{"formula": "amorphous mixed oxide of indium, gallium and zinc in the atomic proportions 2:1:3", "case": "O atom (bonded to 2 In, 1 Ga and 1 Zn at 1.98 to 2.30 Å), pristine structure from quench run 3", "xc": "r2SCAN", "remark": "such values missed their lab check; a learned potential made the glass", "¹⁷O quadrupolar coupling constant C_Q [MHz]": -2.61, "asymmetry η_Q of the quadrupole coupling tensor": 0.76}
{"formula": "amorphous In-Ga-Zn oxide (In:Ga:Zn = 1:3:6)", "case": "O atom (bonded to 1 In, 1 Ga and 1 Zn; 2.32 Å from the defect) at interstitial H (charge -1; as H on metal; nearest metals Zn at 1.7 Å, Zn at 1.7 Å, Ga at 2.9 Å, Zn at 3.1 Å and Ga at 3.4 Å)", "xc": "HSE06 on r2SCAN geometries", "remark": "such values missed their lab check; a learned potential made the glass; usually not the lowest form at this charge", "¹⁷O quadrupolar coupling constant C_Q [MHz]": 5.78}
{"formula": "amorphous mixed oxide of indium, gallium and zinc in the atomic proportions 1:2:1", "case": "O atom (bonded to 2 Ga and 1 Zn; 2.66 Å from the defect) at an O vacancy holding one H (charge -1; as H on metal; the missing O was bonded to 1 In and 2 Ga; nearest metals Ga at 1.9 Å, Ga at 1.9 Å, Zn at 3.0 Å, Ga at 3.1 Å and Ga at 3.2 Å)", "xc": "r2SCAN", "remark": "such values missed their lab check; a learned potential made the glass; it may ionize in a larger cell; metals trap two of the electrons, and in HSE06 such forms are almost never as stable as charge +1; includes a lasting rearrangement of the glass; the sign means little, as η is near 1", "¹⁷O quadrupolar coupling constant C_Q [MHz]": -5.10, "asymmetry η_Q of the quadrupole coupling tensor": 0.93}
{"formula": "amorphous Ga-Zn-O with Ga:Zn = 5:1", "case": "O atom (bonded to 2 Ga at 1.80 to 1.97 Å), pristine structure from quench run 6", "xc": "HSE06 on r2SCAN geometries", "remark": "such values missed their lab check; a learned potential made the glass", "¹⁷O quadrupolar coupling constant C_Q [MHz]": 6.46}
{"formula": "amorphous mixed oxide of indium, gallium and zinc in the atomic proportions 1:4:1", "case": "O atom (bonded to 2 Ga and 1 Zn; 3.61 Å from the defect) at an O vacancy holding one H (charge +1; as H on metal; the missing O was bonded to 3 Ga and 1 Zn; nearest metals Ga at 1.8 Å, Ga at 2.0 Å, Ga at 2.4 Å, Zn at 2.6 Å and Ga at 3.6 Å)", "xc": "r2SCAN", "remark": "such values missed their lab check; a learned potential made the glass", "¹⁷O quadrupolar coupling constant C_Q [MHz]": -4.48, "asymmetry η_Q of the quadrupole coupling tensor": 0.85}
{"formula": "amorphous mixed oxide of indium, gallium and zinc in the atomic proportions 2:3:1", "case": "O atom (bonded to 2 In and 1 Zn at 1.99 to 2.05 Å), pristine structure from quench run 4", "xc": "HSE06 on r2SCAN geometries", "remark": "such values missed their lab check; a learned potential made the glass", "¹⁷O quadrupolar coupling constant C_Q [MHz]": 6.17}
{"formula": "amorphous In-Ga-O with In:Ga = 1:5", "case": "O atom (bonded to 1 In and 2 Ga at 1.82 to 2.13 Å) (the 3rd highest in coupling of 3 such), pristine structure from quench run 8", "xc": "r2SCAN", "remark": "such values missed their lab check; a learned potential made the glass", "¹⁷O quadrupolar coupling constant C_Q [MHz]": -5.11, "asymmetry η_Q of the quadrupole coupling tensor": 0.86}
{"formula": "amorphous In-Ga-O with In:Ga = 1:2", "case": "O atom (bonded to 1 In and 2 Ga; 3.34 Å from the defect) at an O vacancy (charge +2; the missing O was bonded to 1 In and 2 Ga; nearest metals Ga at 1.7 Å, Ga at 2.0 Å, In at 2.5 Å, Ga at 3.0 Å and Ga at 3.0 Å)", "xc": "HSE06 on r2SCAN geometries", "remark": "such values missed their lab check; a learned potential made the glass", "¹⁷O quadrupolar coupling constant C_Q [MHz]": 6.52}
{"formula": "amorphous In-Zn-O with In:Zn = 1:2", "case": "O atom (bonded to 1 In and 3 Zn; 2.93 Å from the defect) at interstitial H (charge -1; as a hydroxyl; nearest metals Zn at 2.7 Å, In at 2.7 Å, Zn at 2.8 Å, Zn at 3.1 Å and Zn at 3.1 Å)", "xc": "r2SCAN", "remark": "such values missed their lab check; a learned potential made the glass; it may ionize in a larger cell; metals trap two of the electrons, and in HSE06 such forms are almost never as stable as charge +1; includes a lasting rearrangement of the glass", "¹⁷O quadrupolar coupling constant C_Q [MHz]": 2.00, "asymmetry η_Q of the quadrupole coupling tensor": 0.23}
{"formula": "amorphous mixed oxide of indium, gallium and zinc in the atomic proportions 5:1:3", "case": "O atom (of a hydroxyl; neighbours In at 2.10 Å (which has 5 O), In at 2.23 Å (6 O); H at 0.969 Å; 0.97 Å from the defect) at interstitial H (charge -1; as a hydroxyl; nearest metals In at 2.5 Å, In at 2.6 Å, In at 2.6 Å, Ga at 2.7 Å and Zn at 3.0 Å)", "xc": "LAK on r2SCAN geometries", "remark": "such values missed their lab check; a learned potential made the glass; it may ionize in a larger cell; metals trap two of the electrons, and in HSE06 such forms are almost never as stable as charge +1", "¹⁷O quadrupolar coupling constant C_Q [MHz]": -6.61, "asymmetry η_Q of the quadrupole coupling tensor": 0.07}
{"formula": "amorphous In-Zn oxide (In:Zn = 2:1)", "case": "O atom (bonded to 2 In and 1 Zn; 3.58 Å from the defect) at an O vacancy with one H 4.4 Å away (charge -1; as H on metal; the missing O was bonded to 2 In and 2 Zn; the metals nearest to the vacant site are In at 1.8 Å, In at 2.0 Å, Zn at 2.2 Å, Zn at 3.2 Å and In at 3.5 Å)", "xc": "r2SCAN", "remark": "such values missed their lab check; a learned potential made the glass; the structure isn't a minimum in HSE06; it may ionize in a larger cell; metals trap two of the electrons, and in HSE06 such forms are almost never as stable as charge +1", "¹⁷O quadrupolar coupling constant C_Q [MHz]": 3.54, "asymmetry η_Q of the quadrupole coupling tensor": 0.42}
{"formula": "amorphous In-Ga-Zn oxide (In:Ga:Zn = 5:1:6)", "case": "O atom (neighbours Zn at 1.95 Å (which has 4 O), Zn at 1.97 Å (4 O), Zn at 1.97 Å (4 O), Zn at 2.13 Å (4 O); 2.77 Å from the defect) at interstitial H (charge -1; as H on metal; nearest metals Zn at 1.7 Å, Zn at 1.8 Å, Zn at 2.9 Å, Zn at 2.9 Å and In at 3.1 Å)", "xc": "LAK on r2SCAN geometries", "remark": "such values missed their lab check; a learned potential made the glass; usually not the lowest form at this charge; the sign means little, as η is near 1", "¹⁷O quadrupolar coupling constant C_Q [MHz]": -2.51, "asymmetry η_Q of the quadrupole coupling tensor": 0.85}
{"formula": "amorphous Ga-Zn oxide (Ga:Zn = 1:5)", "case": "O atom (bonded to 1 Ga and 3 Zn; 2.76 Å from the defect) at an O vacancy with one H 2.4 Å away (charge -1; as H on metal; the missing O was bonded to 4 Zn; the metals nearest to the vacant site are Zn at 1.6 Å, Zn at 1.6 Å, Zn at 1.8 Å, Zn at 2.3 Å and Zn at 3.2 Å)", "xc": "LAK on r2SCAN geometries", "remark": "such values missed their lab check; a learned potential made the glass; the structure isn't a minimum in HSE06; it may ionize in a larger cell; metals trap two of the electrons, and in HSE06 such forms are almost never as stable as charge +1", "¹⁷O quadrupolar coupling constant C_Q [MHz]": 4.49}
{"formula": "amorphous In-Ga-O with In:Ga = 3:1", "case": "O atom (bonded to 2 In and 1 Ga; 1.56 Å from the defect) at interstitial H (charge -1; as a hydroxyl; nearest metals Ga at 2.7 Å, Ga at 2.7 Å, In at 2.8 Å, In at 2.8 Å and Ga at 3.2 Å)", "xc": "r2SCAN", "remark": "such values missed their lab check; a learned potential made the glass; metals trap two of the electrons, and in HSE06 such forms are almost never as stable as charge +1; includes a lasting rearrangement of the glass", "¹⁷O quadrupolar coupling constant C_Q [MHz]": 4.64, "asymmetry η_Q of the quadrupole coupling tensor": 0.44}
{"formula": "amorphous Ga-Zn-O with Ga:Zn = 1:1", "case": "O atom (bonded to 2 Ga and 1 Zn at 1.84 to 1.97 Å) (the lower in coupling of 2 such), pristine structure from quench run 3", "xc": "r2SCAN", "remark": "such values missed their lab check; a learned potential made the glass", "¹⁷O quadrupolar coupling constant C_Q [MHz]": 5.98, "asymmetry η_Q of the quadrupole coupling tensor": 0.32}
{"formula": "non-crystalline InGaZnO4", "case": "O atom (bonded to 1 In, 2 Ga and 1 Zn; 2.99 Å from the defect) at an O vacancy holding one H (charge -1; as H on metal; the missing O was bonded to 1 In, 1 Ga and 1 Zn; nearest metals Ga at 1.7 Å, Zn at 1.7 Å, In at 2.4 Å, Ga at 2.6 Å and In at 2.9 Å)", "xc": "HSE06 on r2SCAN geometries", "remark": "such values missed their lab check; a learned potential made the glass; it may ionize in a larger cell; metals trap two of the electrons, and in HSE06 such forms are almost never as stable as charge +1", "¹⁷O quadrupolar coupling constant C_Q [MHz]": 2.60}